Calculations on Li2Au2La (I4/mmm) ((001) biaxial strain, ε = -1.6%) with TM yield a mean atomic volume of 20.3 A^3/atom. Calculations on V2TaGe2 (P4/mbm) (uniaxial strain ε = -1% along [100]) with DFT-PBEsol yield a reflectivity at 589 nm of 53.56 %, a refractive index at a wavelength of 589 nm of 3.248, an imaginary part of the refractive index at 589 nm of 3.151, a refractive index at a wavelength of 193 nm of 2.147 and an imaginary part of the refractive index at 193 nm of 2.759. With GW (G0W0 from r²SCAN), we obtain for an isolated sheet of TiHf3S8 a computed VBM–CBM gap of 2.42 eV. With optB88-vdW, we obtain for Sb2SSe2 (R3m) (remark: doubtful: it includes the strain energy of another functional's geometry) an enthalpy of formation of -0.29 eV atom⁻¹. Calculations on monoclinic WMgO4 ((001) biaxial strain, ε = +0.5%) with DFT-r2SCAN yield a conduction-band effective mass of 2.23 m_e. Calculations on Ce2BaO4 (Cmcm) with DFT-HSE06 yield a largest local spin magnetic moment μ_spin of 0.970 μB. Calculations on Al4In2YNd (P4/mmm) with DFT-PBEsol yield a calculated density of 5.686 g/cc, an average nearest-neighbor distance ⟨dNN⟩ of 3.077 Å, a lattice parameter a of 4.401 Å, a lattice parameter c of 8.605 Å and an average distance from the Nd site to its 12 nearest neighbors of 3.090 Å. Calculations on ZnHgMg3Se5 (R3m) with DFT-PBEsol yield a hole effective mass (harmonic mean over directions) of 0.266 m_e. With DFT-r2SCAN, we obtain for HgAsSb (P3m1) ((0001) biaxial strain, ε = -1%) a perpendicular strain ε⊥ along the (0001) normal of 1.250 %. Calculations on FeCoB2 (P21/m) (P21/m order with 60% unlike pairs) with DFT-HSE06 yield a magnetization M of 0.73 μ_B/atom. Calculations on Ti4InSnC2 (P-6m2) with DFT-HSE06 yield a mean atomic volume of 14.7 A^3/atom. Calculations on TiMoV2N4 (P-6m2) with DFT (LDA) (remark: doubtful: it includes the strain energy of another functional's geometry) yield an enthalpy of formation of -1.46 eV atom⁻¹.